Simulation summary

In9AlGa2Se12 (space group P31m)
functional: PBE+D3(BJ)
heat of formation: -0.5 eV/atom

PdNiSi2 (space group P21/m)
functional: MACE-MPA-0 (machine-learned potential)
heat of formation: -0.5 eV/atom

B27 FeB
functional: PBEsol
heat of formation: -0.4 eV/atom
experiment: formation enthalpy -0.3686 eV/atom (298 K)

SnSi₃C₄ (space group P4̄3m)
functional: LDA
heat of formation: 0.1 eV/atom

ZrSiSe (space group P4/nmm)
functional: PBE
remark: doubtful: it includes the strain energy of another functional's geometry
heat of formation: -1.1 eV/atom

PdPtSTe (space group R3m), isolated sheet, 1L
functional: SevenNet-0 (machine-learned potential)
remark: doubtful: it includes the strain energy of another functional's geometry
heat of formation: -0.3 eV/atom

Co3Ni5Ge5Si3 (space group Pm)
functional: r2SCAN
heat of formation: -0.3 eV/atom

FeB-type TiSi (space group Pnma)
functional: WC
remark: doubtful: it includes the strain energy of another functional's geometry
heat of formation: -0.8 eV/atom
experiment: formation enthalpy -39.2 kcal/mol (orthorhombic)

Sn₂Ge₃Se₂Te₃ (space group Cm)
functional: PBE
remark: doubtful: it includes the strain energy of another functional's geometry
heat of formation: -0.2 eV/atom

Ga₄As₃P (space group P4̄3m)
functional: LAK
heat of formation: -0.5 eV/atom

OsFe₃B₄ (space group Pm)
functional: PET-OMat-S (machine-learned potential)
heat of formation: -0.2 eV/atom

TaMoCN (space group P3m1)
functional: PET-MAD-S 1.6 (machine-learned potential)
heat of formation: -0.5 eV/atom

MgZn₃O₄ (space group Cmc2₁)
functional: PBEsol
heat of formation: -1.8 eV/atom

PdCu₅ (space group C2/m)
functional: AM05
remark: doubtful: it includes the strain energy of another functional's geometry
heat of formation: 0.0 eV/atom

Ta₂NbC₃ (space group P3̄m1)
functional: r2SCAN
heat of formation: -0.7 eV/atom

TaWS2Te2 (space group Cm), sheet, 1 layer
functional: r2SCAN+D3(BJ)
heat of formation: -0.5 eV/atom